{"formula": "ScNbSn", "sg": "I4/mmm", "xc": "r²SCAN", "calculated VBM–CBM gap [eV]": 0.00}
{"formula": "CsTlP2S6", "sg": "Imm2", "case": "(101) facet", "xc": "r²SCAN", "E_surf [J/m^2]": 0.09}
{"formula": "BaBe8As2P4", "sg": "Immm", "case": "(107) facet", "xc": "r2SCAN+rVV10", "ionization energy [eV]": 4.01}
{"formula": "MgS2O6Cl2", "sg": "P-3", "xc": "optB86b-vdW", "magnetization M [μ_B/atom]": 0.00}